Formula & Symmetry & Case & Method & Result & measured \\
\hline
sillenite Bi12GeO20 & - & on the r2SCAN structure & r2SCAN with independent particles and r2SCAN's gap, at long wavelengths & refractive index 2.42; optical anisotropy Δn 0.000 & refractive index 2.55 \\
cubic spinel CdCr2O4 & - & - & rev-vdW-DF2 & lattice parameter a 8.617 Å & a = 8.567 Å (spinel) \\
monoclinic O5Sb2 & C2/c, No. 15 & on the r2SCAN structure & AFQMC & E_coh 4.13 eV per atom & cohesive energy 4.2 eV per atom \\
A-type La2O3 & - & - & r2SCANh & calculated energy band gap 5.04 eV & band gap 5.5 eV \\